First-principles data

At the r²SCAN+rVV10//rev-vdW-DF2 level, CNH₂ on Mo(110) (remark: the same calculation in rev-vdW-DF2 missed its lab check) shows a formation energy taking CH₄(g), NH₃(g) and H₂(g) as reference states of 0.53 eV.

At the optB88-vdW//rev-vdW-DF2 level, NH2 adsorbed on Ru(10-15) precovered with 5.9 C2H5 per nm² (1.35 nm² cell) (remark: the same calculation in rev-vdW-DF2 missed its lab check on clean surfaces; the layer has a lower arrangement that the search missed; the search may have missed a lower arrangement of the layer) shows a formation energy ΔE_f with respect to gaseous NH₃ and H₂ of -0.63 eV and an adsorption energy penalty vs. the clean surface (positive = weaker binding) of 0.66 eV.

At the r²SCAN level, the fluorine-on-oxygen substitutional defect in InGaZnO₄ (amorphous, low density, 4.75 g/cm³) (O site originally coordinated by Ga (1.82 Å) and two In (2.15, 2.16 Å), E_F at the CBM, referenced to ½F₂ and ½O₂) (remark: a learned potential made the glass; not checked against measurements; one site in one model; includes a lasting rearrangement of the glass) shows a ΔE_f (charge -1) of -0.15 eV.